Compound & Symmetry & System & Theory & Remark & Volume [A^3/atom] \\
\hline
tetragonal intermetallic BaMg2Au3 & P4/mmm, No. 123 & - & r²SCAN+rVV10 & - & 21.2 \\
trigonal magnesium cadmium zinc oxide (Mg2CdZnO4) & P3m1, No. 156 & biaxial ε∥ = +2.4%, (0001) plane & PET-MAD-S 1.6 (machine-learned potential) & - & 13.1 \\
monoclinic Ge3Si & P21/m, No. 11 & biaxial ε∥ = -2%, (001) plane & GFN1-xTB (tight binding) & - & 23.1 \\
cubic intermetallic FeIr3Ga4 & Im-3m, No. 229 & - & BEEF-vdW & - & 13.9 \\
Mn4Ir2Co & R-3m & - & r2SCAN & - & 14.7 \\
hemusite (Cu6SnMoS8) & - & - & HSE06 & - & 20.1 \\
In3Al2PSb4 & C2 & -1.5% biaxial strain in the (001) plane & r2SCAN & - & 30.0 \\
SrPtCl6 & R-3m & - & rVV10 & - & 25.3 \\
tetragonal intermetallic CaNiSn & P4/nmm, No. 129 & -1% uniaxial strain parallel to [001] & PET-OMat-S (machine-learned potential) & - & 22.6 \\
cubic intermetallic Ni2AgPb & Fm-3m, No. 225 & - & PBEsol & - & 14.8 \\
hexagonal intermetallic BaCo3Cu2 & P6/mmm, No. 191 & - & TM & - & 15.2 \\
tetragonal lead molybdenum fluoride (PbMoF6) & I4/m, No. 87 & - & MACE-MPA-0 (machine-learned potential) & doubtful & 23.0 \\
tetragonal Li2TeS4 & I-42m, No. 121 & - & LDA & - & 21.9 \\
rhombohedral cesium praseodymium sulfide (CsPrS2) & R-3m, No. 166 & under 1 GPa pressure & BEEF-vdW & - & 31.5 \\
monoclinic In2SeS & Cm, No. 8 & - & PET-OMat-S+D3(BJ) (machine-learned potential) & doubtful: it relaxed to a cell whose proportions differ from the given one's by over 8% & 24.1 \\
tetragonal Nb2V2Si4As3P & I4mm, No. 107 & - & r²SCAN+SOC & - & 15.0 \\